First-principles data

KCuThSe3 [P21/m] was studied in DFT (r2SCAN), where its ρ equals 5.43 g cm⁻³ and its cohesive energy equals 4.55 eV/atom. Within DFT (r2SCAN), PbCuZr6 [Fm-3m, #225] is found to have an average volume per atom of 21 A^3/atom. Within DFT (r2SCAN), Mn4ThCa2Si4 [Immm, #71] is found to have an average volume per atom of 19 A^3/atom. Within DFT (r2SCAN), BeFe6As [Fm-3m, #225] is found to have an average volume per atom of 12 A^3/atom. In2ZnTe4 [I-4, #82] was studied in DFT (r2SCAN), where its electronic contribution to the dielectric constant from r2SCAN equals 8.45. PbCl4 [P2_1/c, #14] was studied in DFT (PBE), where its formation energy equals -0.6 eV/atom. ReTaTi [I4mm, #107] was studied in DFT (r2SCAN), where its ρ equals 14.19 g cm⁻³, its formation energy ΔEcp relative to the most competing phases equals 34 meV per atom, its cohesive energy equals 7.07 eV/atom and its density of states at the Fermi level equals 0.83 per eV per atom. Pa2BaCs2O7 [I4/mmm, #139] was studied in DFT (r2SCAN), where its formation energy equals -3.3 eV/atom. CrCoO4 [I-4, #82] was studied in r²SCAN+U, where its ρ equals 2.42 g cm⁻³. In experiments on CrCoO4 (phase not stated), the density is 4 g/cm³ (298 K). CaAu2 [Imma] was studied in DFT (PBE), where its ρ equals 10.43 g cm⁻³, its formation energy ΔEcp relative to the most competing phases equals -44 meV per atom, its cohesive energy equals 3.39 eV/atom and its density of states at the Fermi level equals 0.32 per eV per atom. Mn2GeTcO6 [R3, #146] was studied in r²SCAN+U, where its computed electronic band gap equals 1.6 eV. Within DFT (r2SCAN), BaP2O6 [P1, #1] is found to have a ρ of 3.57 g cm⁻³ and a cohesive energy of 5.58 eV/atom. In experiments on BaP2O6 (amorphous), the density is 3.66 g/cm³ (melt-quenched glass).